Simulation summary

According to r2SCAN, Al<sub>0.7</sub>La<sub>0.3</sub>O<sub>1.5</sub> on a GaN substrate (remark: a learned potential made the glass) has a mass density of the insulator of 4.08 g cm⁻³ and an electronic dielectric constant of the gate insulator of 3.09.